DFT results

At the LAK on r²SCAN geometries level, a Ga atom (bonded to 4 O; 3.69 Å from the defect) at interstitial H (charge +1; as a hydroxyl; nearest metals Ga at 2.3 Å, Ga at 2.3 Å, Ga at 2.5 Å, Ga at 3.3 Å and Ga at 3.3 Å) in amorphous ternary oxide containing gallium and zinc in a mole ratio of 5 to 1 (remark: such values missed their lab check; a learned potential made the glass) shows a ⁷¹Ga quadrupole coupling C_Q (eQV_zz/h) of 15.2 MHz.
At the r2SCAN level, a Ga atom (bonded to 5 O; 2.36 Å from the defect) at interstitial H (charge -1; as a hydroxyl; nearest metals Ga at 2.4 Å, In at 2.8 Å, Ga at 2.9 Å, Ga at 3.1 Å and Ga at 3.4 Å) in amorphous ternary oxide containing indium and gallium in a mole ratio of 1 to 2 (remark: such values missed their lab check; a learned potential made the glass; metals trap two of the electrons, and in HSE06 such forms are almost never as stable as charge +1) shows a ⁷¹Ga quadrupole coupling C_Q (eQV_zz/h) of 17.3 MHz and an electric field gradient asymmetry parameter of 0.25.
At the HSE06 on r²SCAN geometries level, a Ga atom (bonded to 4 O; 2.44 Å from the defect) at interstitial H (charge -1; as a hydroxyl; nearest metals Ga at 2.4 Å, Ga at 2.5 Å, Ga at 2.6 Å, Ga at 2.6 Å and Ga at 2.9 Å) in a-Ga2O3 (remark: such values missed their lab check; a learned potential made the glass; metals trap two of the electrons; includes a lasting rearrangement of the glass) shows a ⁷¹Ga quadrupole coupling C_Q (eQV_zz/h) of -17.3 MHz.
According to r2SCAN, a Ga atom (bonded to 4 O; 3.86 Å from the defect) at an O vacancy (charge +2; the missing O was bonded to 2 In and 1 Ga; nearest metals In at 2.3 Å, Ga at 2.7 Å, In at 2.8 Å, Ga at 3.1 Å and Ga at 3.3 Å) in amorphous multicomponent oxide with In, Ga and Zn cations in a mole ratio of 1:4:1 (remark: such values missed their lab check; a learned potential made the glass) has a ⁷¹Ga quadrupole coupling C_Q (eQV_zz/h) of -13.9 MHz and an electric field gradient asymmetry parameter of 0.82.
At the LAK on r²SCAN geometries level, a Ga atom (bonded to 4 O; 3.91 Å from the defect) at an O vacancy (charge 0; the missing O was bonded to 2 Ga and 2 Zn; nearest metals Zn at 1.5 Å, Ga at 1.5 Å, Zn at 2.3 Å, Ga at 2.3 Å and Ga at 3.5 Å) in amorphous In-Ga-Zn oxide (In:Ga:Zn = 1:3:2) (remark: such values missed their lab check; a learned potential made the glass) shows a ⁷¹Ga quadrupole coupling C_Q (eQV_zz/h) of -3.0 MHz.
According to LAK on r²SCAN geometries, a Ga atom (bonded to 4 O; 3.16 Å from the defect) at interstitial H (charge -1; as H on metal; nearest metals In at 1.8 Å, Zn at 1.9 Å, Zn at 2.5 Å, Zn at 3.0 Å and Zn at 3.0 Å) in amorphous multicomponent oxide with In, Ga and Zn cations in a mole ratio of 1:3:6 (remark: such values missed their lab check; a learned potential made the glass; usually not the lowest form at this charge) has a ⁷¹Ga quadrupole coupling C_Q (eQV_zz/h) of -15.1 MHz.
According to LAK on r²SCAN geometries, a Ga atom (bonded to 4 O; 3.91 Å from the defect) at an O vacancy (charge 0; the missing O was bonded to 3 Ga; nearest metals Ga at 1.9 Å, Ga at 2.2 Å, Ga at 2.4 Å, Ga at 2.6 Å and Ga at 3.9 Å) in amorphous In-Ga oxide (In:Ga = 1:5) (remark: such values missed their lab check; a learned potential made the glass) has a ⁷¹Ga quadrupole coupling C_Q (eQV_zz/h) of 23.0 MHz.
At the r2SCAN level, a Ga atom (bonded to 4 O; 3.55 Å from the defect) at an O vacancy (charge +2; the missing O was bonded to 2 Ga and 1 Zn; nearest metals Zn at 2.3 Å, Ga at 2.9 Å, Ga at 2.9 Å, Zn at 3.0 Å and Zn at 3.2 Å) in amorphous ternary oxide containing gallium and zinc in a mole ratio of 1 to 5 (remark: such values missed their lab check; a learned potential made the glass; includes a lasting rearrangement of the glass) shows a ⁷¹Ga quadrupole coupling C_Q (eQV_zz/h) of 11.8 MHz and an electric field gradient asymmetry parameter of 0.56.
According to r2SCAN, a Ga atom (bonded to 4 O; 2.43 Å from the defect) at interstitial H (charge +1; as a hydroxyl; nearest metals Ga at 2.2 Å, Ga at 2.4 Å, Zn at 2.5 Å, In at 3.0 Å and In at 3.0 Å) in amorphous In-Ga-Zn oxide (In:Ga:Zn = 3:2:1) (remark: such values missed their lab check; a learned potential made the glass) has a ⁷¹Ga quadrupole coupling C_Q (eQV_zz/h) of 14.1 MHz and an electric field gradient asymmetry parameter of 0.48.
According to r2SCAN, a Ga atom (bonded to 4 O; 3.24 Å from the defect) at an O vacancy holding two H (charge +2; as one H on metal and a hydroxyl; the missing O was bonded to 1 In and 2 Ga; nearest metals Ga at 1.8 Å, In at 2.2 Å, Ga at 2.5 Å, Ga at 3.4 Å and Ga at 3.8 Å) in amorphous multicomponent oxide with In, Ga and Zn cations in a mole ratio of 2:3:1 (remark: such values missed their lab check; a learned potential made the glass) has a ⁷¹Ga quadrupole coupling C_Q (eQV_zz/h) of 7.1 MHz and an electric field gradient asymmetry parameter of 0.12.
At the HSE06 on r²SCAN geometries level, a Ga atom (bonded to 4 O at 1.80 to 1.91 Å) in amorphous ternary oxide containing indium and gallium in a mole ratio of 1 to 1 (undefected host, quenched structure no. 8) (remark: such values missed their lab check; a learned potential made the glass; the sign means little, as η is near 1) shows a ⁷¹Ga quadrupole coupling C_Q (eQV_zz/h) of -16.9 MHz.
At the HSE06 on r²SCAN geometries level, a Ga atom (bonded to 4 O at 1.80 to 1.88 Å) (the higher in coupling of 2 such) in amorphous Ga-Zn oxide (Ga:Zn = 1:1) (defect-free, quenched sample 7) (remark: such values missed their lab check; a learned potential made the glass) shows a ⁷¹Ga quadrupole coupling C_Q (eQV_zz/h) of 13.1 MHz.
According to HSE06 on r²SCAN geometries, a Ga atom (bonded to 4 O; 2.12 Å from the defect) at an O vacancy (charge +2; the missing O was bonded to 2 Ga and 1 Zn; nearest metals Ga at 1.9 Å, Ga at 2.1 Å, Zn at 2.5 Å, Ga at 3.4 Å and Ga at 3.5 Å) in amorphous ternary oxide containing gallium and zinc in a mole ratio of 2 to 1 (remark: such values missed their lab check; a learned potential made the glass) has a ⁷¹Ga quadrupole coupling C_Q (eQV_zz/h) of -25.2 MHz.
According to HSE06 on r²SCAN geometries, a Ga atom (bonded to 4 O at 1.82 to 1.88 Å) in amorphous In-Ga-Zn oxide (In:Ga:Zn = 3:1:1) (defect-free, quenched sample 6) (remark: such values missed their lab check; a learned potential made the glass) has a ⁷¹Ga quadrupole coupling C_Q (eQV_zz/h) of -11.3 MHz.
According to r2SCAN, a Ga atom (bonded to 4 O; to 5 O without the defect; 2.51 Å from the defect) at an O vacancy (charge +2; the missing O was bonded to 2 Ga and 2 Zn; nearest metals Zn at 2.1 Å, Ga at 2.5 Å, Ga at 2.6 Å, Ga at 2.6 Å and Zn at 2.7 Å) in amorphous ternary oxide containing gallium and zinc in a mole ratio of 1 to 2 (remark: such values missed their lab check; a learned potential made the glass) has a ⁷¹Ga quadrupole coupling C_Q (eQV_zz/h) of -13.4 MHz and an electric field gradient asymmetry parameter of 0.26.
At the LAK on r²SCAN geometries level, a Ga atom (bonded to 5 O; 3.98 Å from the defect) at an O vacancy (charge +2; the missing O was bonded to 4 In; nearest metals In at 2.2 Å, In at 2.3 Å, In at 2.3 Å, In at 2.5 Å and In at 3.6 Å) in amorphous ternary oxide containing indium and gallium in a mole ratio of 2 to 1 (remark: such values missed their lab check; a learned potential made the glass) shows a ⁷¹Ga quadrupole coupling C_Q (eQV_zz/h) of 9.6 MHz.
According to HSE06 on r²SCAN geometries, a Ga atom (bonded to 4 O; 3.78 Å from the defect) at an O vacancy (charge 0; the missing O was bonded to 2 In, 1 Ga and 1 Zn; nearest metals Zn at 1.7 Å, In at 2.1 Å, In at 2.1 Å, Ga at 2.5 Å and In at 3.3 Å) in amorphous multicomponent oxide with In, Ga and Zn cations in a mole ratio of 1:2:1 (remark: such values missed their lab check; a learned potential made the glass) has a ⁷¹Ga quadrupole coupling C_Q (eQV_zz/h) of 13.9 MHz.
According to r2SCAN, a Ga atom (bonded to 4 O; 3.75 Å from the defect) at an O vacancy holding one H (charge +1; as H on metal; the missing O was bonded to 2 Ga and 1 Zn; nearest metals Ga at 1.7 Å, Zn at 2.1 Å, Ga at 2.4 Å, Zn at 3.5 Å and Zn at 3.6 Å) in amorphous multicomponent oxide with In, Ga and Zn cations in a mole ratio of 1:1:2 (remark: such values missed their lab check; a learned potential made the glass) has a ⁷¹Ga quadrupole coupling C_Q (eQV_zz/h) of -9.5 MHz and an electric field gradient asymmetry parameter of 0.30.
At the r2SCAN level, a Ga atom (bonded to 4 O; 3.85 Å from the defect) at an O vacancy (charge +2; the missing O was bonded to 2 In and 1 Ga; nearest metals In at 2.5 Å, Ga at 2.6 Å, In at 2.6 Å, In at 3.2 Å and In at 3.5 Å) in amorphous multicomponent oxide with In, Ga and Zn cations in a mole ratio of 4:1:1 (remark: such values missed their lab check; a learned potential made the glass) shows a ⁷¹Ga quadrupole coupling C_Q (eQV_zz/h) of 15.2 MHz and an electric field gradient asymmetry parameter of 0.64.